Calculated properties

We ran PET-OMAD-S (machine-learned potential) on W incorporated on the Au sublattice in cubic AuIn2 (#225) (substitution level 1/8) and found that its substitution energy is 3.4 eV. We ran HSE06 hybrid DFT on Zn incorporated on the Au sublattice in tetragonal Cs5AuO2Se (#123) (substitution level 1/4) (remark: doubtful) and found that its net spin moment of the cell is 1 μB. When the (11-20) surface of Cd2HgO3 (R-3m) (6.8 Å film) is calculated with DFT (PBEsol), the surface energy is 0.7 J/m2. We ran rVV10 on a two-dimensional (2D) nanosheet of monoclinic ZrVSnSe6 (#8) (layer count 1) and found that its work function is 5.7 eV. We ran DFT (PBEsol) on Na3TeF (Pm-3m) and found that its onset of strong absorption (10 per μm) is 3.223 eV, its reflectance at 589 nm is 16.40 %, its refractive index at 589 nm is 2.361, its extinction coefficient at 589 nm is 0.003 and its refractive index at 193 nm is 1.651. When S substituting for Se (site 5 of 8) in TaSn2PtSe8 (P3m1) (1 in 32) is calculated with mBEEF, the density of states within about 0.4 eV of the Fermi level is 0.187 states/eV per atom. When N incorporated on the O sublattice (2-fold site) in monoclinic NaInGe2O6 (#15) (substitution level 1/24) is calculated with r²SCAN0, the computed widest gap near the Fermi level is 4.404 eV, the computed gap between filled and empty levels is 4.404 eV, the net spin moment of the cell is 1 μB and the largest spin moment on one atom is 0.700 μB. We ran HSE06 hybrid DFT on tetragonal Ni3CuAl2(101) (#123) (d_slab = 8.2 Å) (remark: doubtful: it includes the strain energy of another functional's geometry) and found that its surface energy is 2.2 J/m2.